With r²SCAN, we obtain for tetragonal Ni$_7$GeSb$_2$ (I4/mmm, no. 139) a density of states at the Fermi energy of 0.29 per eV per atom.
Calculations on orthorhombic Rh$_6$CrMg$_5$ (Immm, no. 71) with r²SCAN yield a density of states at the Fermi energy of 0.48 per eV per atom.
With r²SCAN, we obtain for monoclinic RhTl$_2$F$_8$ (C2/m, no. 12) a density of states at the Fermi energy of 0.22 per eV per atom.
Calculations on rhombohedral Ir$_9$Sc$_2$La (R$\bar{3}$m, no. 166) with r²SCAN yield a density of states at the Fermi energy of 1.12 per eV per atom.
With r²SCAN, we obtain for Mn2TiSe4 (Cm) a density of states at the Fermi energy of 0.10 per eV per atom.
With r²SCAN, we obtain for tetragonal In$_3$Zn$_4$Sr$_2$Ge (P$\bar{4}$m2, no. 115) a density of states at the Fermi energy of 0.37 per eV per atom.
Calculations on monoclinic Ag$_2$Mg$_4$Ba$_3$ (C2/m, no. 12) with r²SCAN yield a density of states at the Fermi energy of 0.91 per eV per atom.
With r²SCAN, we obtain for Sr5Sn2 (Ibam) a density of states at the Fermi energy of 0.12 per eV per atom.
Calculations on tetragonal Hf$_4$GeAs (P4/mcc, no. 124) with r²SCAN yield a density of states at the Fermi energy of 0.34 per eV per atom.
With r²SCAN, we obtain for rhombohedral Zn$_7$Ag$_2$La$_3$ (R$\bar{3}$m, no. 166) a density of states at the Fermi energy of 0.56 per eV per atom.
Calculations on FeCoGe4 (Cmmm) with r²SCAN yield a density of states at the Fermi energy of 0.20 per eV per atom.
Calculations on tetragonal Al$_2$Cu$_2$PdNiHf$_2$ (P$\bar{4}$m2, no. 115) with r²SCAN yield a density of states at the Fermi energy of 0.37 per eV per atom.
With r²SCAN, we obtain for rhombohedral NiMn$_3$Ta$_2$ (R$\bar{3}$m, no. 166) a density of states at the Fermi energy of 0.88 per eV per atom.
With r²SCAN, we obtain for NiFeN (P4/mmm) a density of states at the Fermi energy of 0.58 per eV per atom.
With r²SCAN+rVV10, we obtain for tetragonal MnBaC (P4/nmm, no. 129) a density of states at the Fermi energy of 0.30 per eV per atom.
Calculations on orthorhombic NiFe$_6$V$_5$ (Immm, no. 71) with r²SCAN yield a density of states at the Fermi energy of 0.90 per eV per atom.
With r²SCAN, we obtain for VCrRh2 (P4/mmm) a density of states at the Fermi energy of 0.67 per eV per atom.
Calculations on cubic Sn$_2$Sr$_6$NSe (Fm$\bar{3}$m, no. 225) with r²SCAN+rVV10 yield a density of states at the Fermi energy of 0.62 per eV per atom.
Calculations on cubic GaPd$_{12}$Y$_4$ (Im$\bar{3}$m, no. 229) with r²SCAN yield a density of states at the Fermi energy of 0.13 per eV per atom.
Calculations on orthorhombic GaInBa$_3$Si$_2$ (Imm2, no. 44) with r²SCAN yield a density of states at the Fermi energy of 0.38 per eV per atom.
Calculations on cubic Al$_4$Au$_4$Ba$_3$ (I$\bar{4}$3m, no. 217) with r²SCAN yield a density of states at the Fermi energy of 1.09 per eV per atom.
Calculations on Fe2Co3Ir2 (C2/m) with r²SCAN yield a density of states at the Fermi energy of 0.80 per eV per atom.
Calculations on Sr2Rh3Zn (R-3m) with r²SCAN yield a density of states at the Fermi energy of 0.53 per eV per atom.
With r²SCAN, we obtain for La2EuRhPt2Pb3 (Amm2) a density of states at the Fermi energy of 0.66 per eV per atom.
Calculations on rhombohedral IrTlO$_3$ (R$\bar{3}$, no. 148) with r²SCAN+rVV10 yield a density of states at the Fermi energy of 0.26 per eV per atom.
With r²SCAN, we obtain for tetragonal Ir$_2$HfScLa (I$\bar{4}$m2, no. 119) a density of states at the Fermi energy of 0.72 per eV per atom.
Calculations on rhombohedral AlGaTa$_6$ (R$\bar{3}$, no. 148) with r²SCAN yield a density of states at the Fermi energy of 1.02 per eV per atom.
With r²SCAN, we obtain for cubic InCuIrMg (F$\bar{4}$3m, no. 216) a density of states at the Fermi energy of 0.39 per eV per atom.
Calculations on orthorhombic VTi$_3$ (Cmcm, no. 63) with r²SCAN yield a density of states at the Fermi energy of 0.95 per eV per atom.
Calculations on rhombohedral Sc$_8$CSe$_4$S$_3$ (R$\bar{3}$m, no. 166) with r²SCAN yield a density of states at the Fermi energy of 0.38 per eV per atom.
Calculations on Nb4VRu5 (P4/mmm) with r²SCAN yield a density of states at the Fermi energy of 0.98 per eV per atom.
With r²SCAN+rVV10, we obtain for rhombohedral Y$_4$N$_3$ (R$\bar{3}$m, no. 166) a density of states at the Fermi energy of 0.22 per eV per atom.